Calculated properties

## VSi2O6 (C2/c, No. 15)
r2SCAN+U results
formation energy: -2.84 eV/atom

## BeCdGe2As4 (I-4, No. 82)
HSE06 results
calculated band gap: 1.01 eV

## GdRuSn (P-62m, No. 189)
r²SCAN results
bulk modulus: 113 GPa

## NbSbO5 (110) (Cc, No. 9)
r²SCAN results
surface energy: 0.79 J/m2

## NaHg7 (100) (Fm-3m, No. 225)
r²SCAN results
surface energy: 0.28 J/m2

## Nb2Co3Si Laves phase
r²SCAN results
density: 8.61 g/cm³
energy above competing phases: 35 meV/atom
cohesive energy: 5.62 eV/atom
states at Fermi level: 1.04 per eV per atom

## Cu2MgSiS4 (I-42m)
BSE on r2SCAN results
linear dichroism of the S K edge: 0.06 Mb
depth of the S K edge's first peak under the conduction band by the Bethe-Salpeter equation: -0.8 eV

## K2Cd3Te4 (Pnma, No. 62)
r2SCAN+rVV10 results
magnetic moment: 0.00 μB/atom

## Ca3Ti2O7 (100) (Cmcm, No. 63)
r²SCAN results
surface energy: 1.01 J/m2

## Ca2CoTaO6 (P2_1/m, No. 11), spin-unpolarized
r2SCAN+U results
volume: 11.1 Å³/atom

## GaAl3O6 (P-1, No. 2)
r2SCAN+rVV10 results
magnetic moment: 0.00 μB/atom

## BaSi4O9 (P-6c2, No. 188)
r²SCAN results
electrons' distance to the next band at their edge: 0.99 eV
holes' least distance to the next band, among the states near their edge: 0.11 eV
hole mass in the lightest direction: 1.19 mₑ
hole mass in the heaviest direction: 6.05 mₑ
distance from the holes' edge to the other spin's: 0.00 eV
holes' distance to the next band at their edge: 0.20 eV

## Mg5Te4S (I-4, No. 82)
r2SCAN+rVV10 results
shear modulus: 14 GPa
Young's modulus: 39 GPa

## Mg6InGa3 (P2_1/m, No. 11)
r²SCAN results
density: 3.89 g/cm³
energy above competing phases: 47 meV/atom
cohesive energy: 2.23 eV/atom
states at Fermi level: 0.36 per eV per atom

## LaMoO4 (P2_1/c, No. 14), temperature: 300
r²SCAN results
lattice thermal conductivity along c at 300 K by the Boltzmann equation in r2SCAN: 3.55 W/(m K)

## Cs3P7 (P4_1, No. 76)
r²SCAN results
density: 2.89 g/cm³
energy above competing phases: -45 meV/atom
cohesive energy: 3.13 eV/atom